Calculated properties

Calculations on a Zn–H defect pair (Zn(In)–H(i)) in c-diindium trioxide (charge +1, spin 1/2, on the In site with 6 O at a mean 2.19 Å, about C1 symmetry, nucleus: H with 1 O at 0.98 Å, part of the defect, 5.14 Å from the atom with the most spin) with PBEsol on HSE06 geometries yield an isotropic component of the ¹H hyperfine tensor of -0.07 MHz, an axial component b of the ¹H hyperfine tensor (with A∥ = a + 2b) of 0.43 MHz and a Voronoi spin population of the atom of 0.000 electrons.
With RPBE on rescaled r²SCAN geometries, we obtain for an isolated 0.68 nm thick (112) slab of tetragonal NbAs (niobium monoarsenide) (I4_1md, No. 109) (6 atomic layers, unlike faces with the top one Nb-terminated) (remark: this method missed its lab check on elements' work functions) a work function Φ averaged over both faces of 4.01 eV.
Calculations on a freestanding 1.21-nm-diameter nanowire oriented along the [2-1-10] direction of hexagonal MoP (molybdenum monophosphide) (P-6m2, No. 187) (26 atoms per repeat, as Mo13P13, 300 K, current along the wire) with r2SCAN (remark: not checked against measurements; magnetic here, unlike the bulk, perhaps spuriously; functionals differ widely on its moments; the k-mesh may miscount a channel) yield a ballistic Landauer conductance of 5.77 G₀, a ballistic conductance per unit cross-sectional area of 0.386 ×10¹⁵ S/m², a (G_bal/A)/(G_bal/A)_bulk of 0.644, a ratio of electrical conductivity to that of the bulk for a common constant relaxation time of 0.306 and a majority-spin fraction of the ballistic conductance of 39 %.
Calculations on O on N's site next to interstitial H in wurtzite GaN (P63mc) (in its lowest form at each charge) with r2SCAN (remark: not checked against measurements) yield a relaxation volume of the defect with charge 0 of 3.8 Å3, a slope of the defect formation energy versus biaxial strain in the (001) plane (tensile positive) for charge state 0 of -46 meV/%, a strain derivative of the defect formation energy for uniaxial stress along [100] (tensile strain positive), charge state 0, minimum over defect orientations of -24 meV/% and a dE_f/dε for uniaxial stress ∥ [100] (ε > 0 in tension, q = 0, max. over orientations) of 2 meV/%.
Calculations on substitutional Bi on the In site (Bi(In)) in InP (indium monophosphide) (neutral, 1e20 defects/cm³) with HSE06 (partly with r²SCAN force constants) + T-matrix and Boltzmann transport (remark: the same calculation in r2SCAN missed its lab check; from a small supercell, whose images affect the defect strongly) yield a lattice contribution to thermal conductivity at 300 K including boundary scattering with Lb = 20 nm of 3.66 W/(m K), a lattice contribution to thermal conductivity at 300 K including boundary scattering with Lb = 100 nm of 7.51 W/(m K) and a lattice contribution to thermal conductivity at 300 K including boundary scattering with Lb = 1000 nm of 13.1 W/(m K).
Calculations on a Zn–F defect pair (Zn(Si)–F(i)) in Si (elemental silicon) (charge +1, C1 symmetry, local vibrational mode: the only one, mainly a stretch of Si-F) with r2SCAN (remark: a nearby empty level may soften the modes too much) yield a Δω_harm (²⁸Si→³⁰Si, one Si at 1.64 Å from defect F) of -9.0 cm-1.
Calculations on polar o-phase ZrO2 (Pca2_1) doped with Y on 6.25% of cation sites, with 1.56% of the O sites vacant for charge compensation and a further 1.56% vacant uncompensated (stress-free, one quasi-random Zr30Y2O62 cell, uniform polarization reversal with oxygen crossing the cation planes, through Pbcm) with r²SCAN+rVV10 (remark: this method missed its lab check; real films switch at far lower fields) yield a theoretical intrinsic coercivity from the steepest slope of the polarization-reversal path, forward of 14.0 MV/cm and an Ec (intrinsic, max. path slope, backward) of 13.0 MV/cm.
Calculations on the gas-phase ion-pair formation e⁻ + BMe(OH)2 → B(OH)2⁺ + CH3⁻ + e⁻ with ωB97M-V//ωB97X-D3(BJ) (remark: not checked against measurements) yield a 0 K thermochemical threshold energy of 11.14 eV.
With PBEsol on rescaled r²SCAN geometries, we obtain for an isolated 1.67 nm thick (001) slab of orthorhombic NiSi (nickel monosilicide) (Pnma, No. 62) (24 atomic layers, both faces Si-terminated and cut 0.59 Å above the next Ni layer, 300 K, current along [100]) (remark: not checked against measurements; a slightly lower magnetic state may exist) a Sharvin conductance per unit width of 10.9 G₀/nm, a ballistic conductance per unit cross-sectional area of 0.505 ×10¹⁵ S/m², a (G_bal/A)/(G_bal/A)_bulk of 0.772 and a ratio of electrical conductivity to that of the bulk for a common constant relaxation time of 0.584.
With transition-state theory on HSE06-D3(BJ)//r²SCAN+rVV10, we obtain for the reaction [C5H5N]H* + Ru(EtCp)2 → [C5H5N]Ru(EtCp)* + EtCpH (Ru(EtCp)2 = bis(ethylcyclopentadienyl)ruthenium) at a full inhibitor layer of pyridine (bound by pyridine + H* → C5H6N*; 1.4 per nm²), less one molecule per cell, on amorphous TiO2 with 4.1 OH per nm² (1.46 nm² cell, gas at 10 Pa) (remark: not checked against measurements; one patch of a glass that a learned potential made; with estimated vibrations) a log10 of the net rate per site in s⁻¹ at 150 °C, ignoring competing reactions of -15.4, a log10 of the net rate per site in s⁻¹ at 250 °C, ignoring competing reactions of -12.7 and a log10 of the net rate per site in s⁻¹ at 350 °C, ignoring competing reactions of -10.9.
Calculations on hexagonal Co (cobalt metal) (P6_3/mmc, No. 194) (under a constant hydrostatic pressure of 4 GPa, in tension along [2-1-10], other stresses relaxed, stress and strain counted from the hydrostatic state) with r2SCAN (remark: not checked against measurements; the functionals may not fail in the same way) yield a tensile σ_ideal (first true-stress peak) of 4.21 GPa and an ε_eng at peak tensile stress of 3.1 %.
With transition-state theory on rev-vdW-DF2//r²SCAN+rVV10, we obtain for MoO2Cl2 adsorbed on a full inhibitor layer of acetic acid (bound by AcOH → C2H3O2* + H*; 3.2 per nm²) on bare C54-TiSi2(001) slab (1.57 nm² cell, gas at 10 Pa) (remark: not checked against measurements; the slab has a lower form; with estimated vibrations) a log10 of the fractional coverage of physisorbed or chemisorbed intact molecules in equilibrium with the gas at 400 °C, not counting reactions of -2.7.